{"formula": "Fe", "sg": "Fm-3m", "case": "+2.4% shear strain between [001] and [110]", "xc": "EAM (force field)", "energy relative to the unstrained cell [meV/atom]": 1.557, "shear stress [GPa]": 1.771}
{"formula": "K2SnHfSe4", "sg": "Cmmm, No. 65", "case": "P2/m ordering, 62% unlike pairs", "xc": "B1WC", "theoretical band gap [eV]": 1.18}